Computed values

amorphous Ga-Zn oxide (Ga:Zn = 5:1), O atom (neighbours Ga at 1.83 Å (which has 5 O), Ga at 1.86 Å (4 O), Ga at 1.92 Å (4 O); 2.37 Å from the defect) at an O vacancy holding one H (charge -1; as H on metal; the missing O was bonded to 2 Ga and 1 Zn; nearest metals Ga at 1.4 Å, Ga at 1.8 Å, Zn at 2.8 Å, Ga at 3.2 Å and Ga at 3.3 Å) by HSE06 on r2SCAN geometries (remark: such values missed their lab check; a learned potential made the glass; metals trap two of the electrons) -> C_Q(¹⁷O) 5.55 MHz, η<sub>Q</sub> 0.28
In-Ga-Zn oxide (amorphous, 1:3:6 metal atomic ratio), O atom (bonded to 1 Ga and 3 Zn; 3.22 Å from the defect) at an O vacancy with one H 2.3 Å away (charge -1; as H on metal; the missing O was bonded to 1 Ga and 3 Zn; the metals nearest to the vacant site are Ga at 1.5 Å, Zn at 1.7 Å, Zn at 1.7 Å, Zn at 2.6 Å and In at 3.4 Å) by r²SCAN (remark: such values missed their lab check; a learned potential made the glass; metals trap two of the electrons, and in HSE06 such forms are almost never as stable as charge +1) -> C_Q(¹⁷O) -2.06 MHz, η<sub>Q</sub> 0.22
gallium zinc oxide (amorphous, 2 Ga per 1 Zn), O atom (bonded to 3 Ga and 1 Zn; to 2 Ga and 1 Zn without the defect; 3.62 Å from the defect) at interstitial H (charge -1; as a hydroxyl; nearest metals Ga at 2.5 Å, Zn at 2.5 Å, Ga at 2.5 Å, Ga at 2.7 Å and Ga at 2.8 Å) by HSE06 on r2SCAN geometries (remark: such values missed their lab check; a learned potential made the glass; metals trap two of the electrons; the sign means little, as η is near 1) -> C_Q(¹⁷O) 3.98 MHz
In-Ga-Zn oxide (amorphous, 2:3:1 metal atomic ratio), O atom (bonded to 2 In, 1 Ga and 1 Zn; 3.36 Å from the defect) at interstitial H (charge -1; as H on metal; nearest metals In at 1.8 Å, Ga at 1.9 Å, In at 2.5 Å, Zn at 2.6 Å and In at 3.2 Å) by r²SCAN (remark: such values missed their lab check; a learned potential made the glass; usually not the lowest form at this charge) -> C_Q(¹⁷O) -3.31 MHz, η<sub>Q</sub> 0.60